We ran DD-PBE0 on HSE06 geometries on a defect pair of substitutional strontium on the zirconium site and an oxygen vacancy in baddeleyite (zirconium oxide) (charge +1, spin 1/2, on the O site with 3 Zr at a mean 2.09 Å, about C1 symmetry, nucleus: Zr with 7 O at 2.02 to 2.38 Å, 2.34 Å from the atom with the most spin) (remark: this charge is never the stable one) and found that its quadrupole interaction constant eQV_zz/h for zirconium-91 is -35.7 MHz and its spin-up minus spin-down electron count in the atom's Voronoi cell is -0.010 electrons.
We ran DD-PBE0 on HSE06 geometries on a defect pair of substitutional gallium on the hafnium site and interstitial hydrogen in hafnium zirconate (Pc, #7) (polar orthorhombic phase, Hf and Zr in alternate (001) planes, charge -1, spin 1/2, about C1 symmetry, nucleus: Zr with 7 O at 2.03 to 2.28 Å, 3.28 Å from the atom with the most spin) (remark: this charge is never the stable one) and found that its quadrupole interaction constant eQV_zz/h for zirconium-91 is -23.3 MHz and its spin-up minus spin-down electron count in the atom's Voronoi cell is 0.004 electrons.